Computed values

## the gas-phase reaction TaCl5(thf) → TaCl5 + THF, thf: tetrahydrofuran
a collision-limit estimate on ωB97M-V//PBE0-D3(BJ) results
remark: not checked against measurements
upper bound on log10(k∞/s⁻¹) at 200 °C: 7.1
upper bound on log10(k∞/s⁻¹) at 300 °C: 9.1
upper bound on log10(k∞/s⁻¹) at 400 °C: 10.5

## planar-constrained hexagonal h-GaN with 16.7% of the cations replaced by B, +3% biaxial strain relative to the wurtzite phase's (0001) plane, one Ga<sub>40</sub>B<sub>8</sub>N<sub>48</sub> SQS cell
HSE06 on r²SCAN+rVV10 geometries results
remark: not checked against measurements
energy difference from the wurtzite film, E − E<sub>film</sub>(wurtzite): 361.3 meV per formula unit

## amorphous SiO<sub>2</sub> surface bearing 4.1 OH groups per nm², ethanethiol adsorbed, A = 1.45 nm², P = 10 Pa
transition-state theory on optB88-vdW//r²SCAN+rVV10 results
remark: not checked against measurements; one patch of a glass that a learned potential made; the slab has a lower form
log10 θ<sub>mol</sub>,eq (fractional, non-reactive) at 250 °C: -3.4

## ZrO<sub>2</sub>(-111) (monoclinic, hydroxylated, bridging OH at 4.5 nm⁻²), surface O atom (bonded to 2 H and Zr; donating 2 H bonds to O; 0.6 Å above the adsorbate-free surface's top heavy atom) beside reacted HCOOH (split into CHO2 (on Zr) and H (on O)), at a coverage of 0.75/nm²
r²SCAN ΔSCF on r²SCAN+rVV10 geometries results
remark: its lab check passed, but had no case like this; other products may be lower
BE(O 1s) relative to E<sub>vac</sub> of the surface prior to adsorption (single-line experimental calibration): 537.96 eV
XPS chemical shift of O 1s from the substrate component: 3.30 eV
O 1s initial-state shift vs. the substrate line: 1.29 eV
relaxation contribution to the O 1s chemical shift with respect to the substrate peak: 2.01 eV

## first transition state in the aqueous cleavage of the Si-O bond of Si((CH2)3NH2)(OH)2-OSiH3 (a cluster model of a low-k film or a silane's monolayer) by OH⁻, 3 further explicit waters, etchant at 1 mol/L, associative path; at this point: Si-O forms
B3LYP-D4/C-PCM results
internuclear distance of the scissile Si–O bond to the leaving group: 1.686 Å
imaginary-mode frequency ν<sub>i</sub> (magnitude): 178 cm⁻¹
forming Si–O bond distance: 2.380 Å
angle between the incoming and leaving groups at the reaction center: 174 degrees

## bare W(110), reaction HfCpCl3 → C5H4Cl3Hf* + H* (by C-H scission; HfCpCl3 = trichloro(cyclopentadienyl)hafnium), 1.13 nm² cell, gas at 10 Pa
transition-state theory on r²SCAN+rVV10 results
remark: this method missed its lab check on sticking probabilities; a lower path may exist; the adsorbed molecule has a nearly broken bond; with estimated vibrations
log10 of the net rate per site in s⁻¹ at 150 °C, for this reaction in the absence of competing ones: 4.1
log10 of the net rate per site in s⁻¹ at 250 °C, for this reaction in the absence of competing ones: 4.1
log10 of the net rate per site in s⁻¹ at 350 °C, for this reaction in the absence of competing ones: 4.1
log10 of the net rate per site in s⁻¹ at 450 °C, for this reaction in the absence of competing ones: 4.0

## amorphous InGaZnO4, Zn atom (bonded to 5 O; 3.98 Å from the defect) at interstitial H (charge -1; as a hydroxyl; nearest metals In at 2.5 Å, Ga at 2.6 Å, Ga at 2.7 Å, In at 2.8 Å and Ga at 2.9 Å)
r²SCAN results
remark: such values missed their lab check; a learned potential made the glass; metals trap two of the electrons, and in HSE06 such forms are almost never as stable as charge +1; the sign means little, as η is near 1
C_Q (e²qQ/h) of ⁶⁷Zn: 40.1 MHz
asymmetry parameter of the nuclear quadrupole interaction: 0.98

## a free-standing (101) film of 6 cation layers cut from tetragonal (P42/nmc) Hf0.5Zr0.5O2, indexed on a 3.6 × 3.6 × 5.2 Å cell, Hf and Zr in alternate planes, bare, doped with 1 Si for Hf per 45 Å² cell, dopants in the outermost cation layer
one-shot HSE06 on r²SCAN+rVV10 orbitals and geometries results
remark: the same calculation in r2SCAN+rVV10 missed its lab check; the doped film is only metastable
Si segregation energy relative to the slab centre (negative if favourable): -0.142 eV per Si

## amorphous Si3N4 with 4.3 NH2 and 4.3 NH per nm², reaction N-H* + Ru(tmm)(CO)3 → N-Ru(CO)3(tmm·H)* (Ru(tmm)(CO)3 = tricarbonyl(trimethylenemethane)ruthenium) at a full inhibitor layer of benzoic acid (bound by PhCOOH + NH2* → C7H5O2* + NH3; 4.3 per nm²), 1.16 nm² cell, gas at 10 Pa
transition-state theory on r²SCAN+rVV10 results
remark: not checked against measurements; from a constrained structure, not a true saddle; its edge-sharing tetrahedra may be unusually reactive; one patch of a glass that a learned potential made; the slab has a lower form; with estimated vibrations
Arrhenius activation energy of the surface reaction starting from the adsorbed state at 250 °C: 4.79 eV
log10 of the forward prefactor in s⁻¹ at 250 °C, with the adsorbed state as the initial state: 13.2
log10 k<sub>fwd</sub> (k<sub>fwd</sub> in s⁻¹, adsorbed reactant) at 250 °C: -33.0
log10 of the reactive sticking coefficient at 250 °C: -46.9

## Ga<sub>2</sub>O<sub>3</sub> in the amorphous phase, O atom (bonded to 3 Ga; 3.10 Å from the defect) at an O vacancy (charge 0; the missing O was bonded to 3 Ga; nearest metals Ga at 1.5 Å, Ga at 1.7 Å, Ga at 2.2 Å, Ga at 3.3 Å and Ga at 3.5 Å)
HSE06 on r²SCAN geometries results
remark: such values missed their lab check; a learned potential made the glass
¹⁷O NMR quadrupolar coupling parameter C_Q: 6.03 MHz

## 1.0×10²¹ cm⁻³ P-doped SiC (polytype 4H, P63mc, Si-site dopant fraction 2.08%), periodic supercell, dopant charge state q = 0, k site next to 4 C, undoped r2SCAN cell parameters, site point group 3m, SOC not included
HSE06 on r²SCAN geometries results
remark: this method missed its lab check; another form is close in energy, and other methods may prefer it
free-carrier optical mass for light polarised along c (rigid-band host, equal electron concentration): 0.616 m0
basal-plane (⊥ c) electron conductivity mass of the pristine host under equivalent rigid-band n-type doping: 0.364 m0

## bare NiSi(010), in the setting Pnma, whose b is the shortest axis, F atom (bonded to Si of the surface) of adsorbed atomic F, coverage 0.89 per nm²
r²SCAN ΔSCF on r²SCAN+rVV10 geometries results
remark: not checked against measurements; the thin slab distorts; the surface is metastable, as it has a lower form
BE(F 1s) + Φ(adsorbate-free surface) − BE(F 1s, F bonded to H in HF gas): -4.51 eV
initial-state term of ΔE<sub>B</sub>(F 1s) relative to F attached to H in HF gas, after adding the work function Φ of the adsorbate-free surface: 0.03 eV
F 1s BE shift due to final-state effects, referenced to F bound to H in HF vapor (WF of the adsorbate-free surface added to the BE): -4.54 eV